crystal & symmetry & case & functional & ΔE relative to the P3m1 ordered structure (31% unlike pairs) [meV/atom] \\
\hline
trigonal Mo$_{2}$SSe$_{2}$Te & P3m1 & P3m1 order with 4% unlike pairs & PBE+D3(BJ) & -1.930 \\